crystal; space group; case; method; remark; result
elementary step AlHI2* → AlI2* + H* at the Al/Sc-terminated (111) surface of Al3Sc; -; -; optB88-vdW//rev-vdW-DF2; the same calculation in rev-vdW-DF2 missed its lab check; "E_TS − E_IS, with the adsorbed reactant as initial state 0.32 eV; apparent activation barrier, referenced to the gas-phase reactant -1.91 eV"
isolated neutral H–Sb atom pair; -; for the lowest state found, signed by the polarity of the antimony end; scalar-relativistic r2SCAN; -; "dipole moment at R = 0.05 Å -0.24 D; dipole moment at R = 0.07 Å -0.19 D; dipole moment at R = 0.1 Å -0.19 D; dipole moment at R = 0.125 Å -0.22 D; dipole moment at R = 0.15 Å -0.22 D; dipole moment at R = 0.2 Å -0.22 D"
non-crystalline InGaZnO4 formed by cooling at 270 kelvin per picosecond; -; "O atom (bonded to 2 In and 1 Ga; 3.19 Å from the defect) at an O vacancy (charge 0; the missing O was bonded to 2 In and 1 Ga; nearest metals In at 1.7 Å, In at 2.1 Å, Ga at 2.4 Å, Ga at 3.1 Å and Ga at 3.4 Å)"; DFT-r2SCAN; "such values missed their lab check; a learned potential made the glass; the structure isn't a minimum in HSE06"; "nuclear quadrupole coupling constant C_Q of ¹⁷O 6.01 MHz; asymmetry parameter of the nuclear quadrupole interaction 0.20"
amorphous SiO2 with a surface OH density of 4.1 nm⁻²; -; "surface O atom (bonded to 2 Si, and to Al of the adsorbate; 1.0 Å below the adsorbate-free surface's top heavy atom) beside intact adsorbed AlMe2(OiPr), surface coverage 0.69 nm⁻²"; HSE06 ΔSCF on r2SCAN+rVV10 geometries; "its lab check passed, but had no case like this; one small patch, and a learned potential made the glass; the surface is metastable, as it has a lower form; at best metastable, as a reacted form is lower"; "O 1s binding energy (referenced to the vacuum level of the adsorbate-free surface, calibrated to one measured line) 537.68 eV; O 1s CLS relative to the substrate component -0.49 eV"
gas-phase reaction Ga(allyl)Me2 → GaMe2 + allyl; -; -; a collision-limit estimate on r2SCAN-D4//PBE0-D3(BJ); not checked against measurements; "log10 k_∞ (s⁻¹), upper bound, 200 °C -6.4; log10 k_∞ (s⁻¹), upper bound, 300 °C -2.1; log10 k_∞ (s⁻¹), upper bound, 400 °C 1.0"
amorphous In-Zn mixed oxide with a molar In-to-Zn ratio of 1:1; -; "In atom (bonded to 6 O; 3.38 Å from the defect) at an O vacancy (charge +2; the missing O was bonded to 4 In; nearest metals In at 2.1 Å, In at 2.3 Å, In at 2.3 Å, In at 2.6 Å and Zn at 3.0 Å)"; DFT-r2SCAN; "not checked against measurements; a learned potential made the glass; without the cell's charged background, about 0.2 eV higher per unit of positive charge; with the core hole its sign may differ"; "In 1s BE shift (initial state only) vs. mean In BE of the defect-free film -0.10 eV; ΔE_B(In 1s, initial state) with respect to the same site in the defect-free cell -0.16 eV"
wurtzite GaN; P63mc; Sc on Ga's site next to a vacancy of N, net spin 1 μB at charge 0 and 2 μB at charge -1; DFT-r2SCAN; "the spin is unsure; one charge would lose its carrier to a band; such values missed their lab check"; spectral width of the emission at T = 0 K (h⁺ capture, initial q = -1) 0.36 eV
EtI adsorbed on bare monoclinic WO3(001); -; molecularly adsorbed at 0.92 per nm²; r2SCAN+rVV10; -; "surface preparation energy (distortion to the adsorption geometry) 0.12 eV; adsorbate strain energy (distortion/interaction analysis) 0.00 eV; E_int between the deformed adsorbate and surface -0.95 eV; nonlocal dispersion contribution to the adsorption energy -0.36 eV"